First-principles data

formula, symmetry, theory, volume [Å³ per atom]
AmCl₄Cs₂O₂, C2/m, r2SCAN+rVV10, 28.3
NbPTa, Pnma, r²SCAN, 15.8
BaUZrS6, P-31c, r2SCAN+rVV10, 28.1
GaMgO₄Rh, P4₁22, r²SCAN, 10.4
C₂SSc₄Sn, P6̄m2, r²SCAN, 16.8
AlFeMnTa, F4̄3m, r²SCAN, 14.3
Cl₂EuF, C2/c, r²SCAN, 21.9
Na₃Sc₂Te₆U, C2/m, r2SCAN+rVV10, 29.9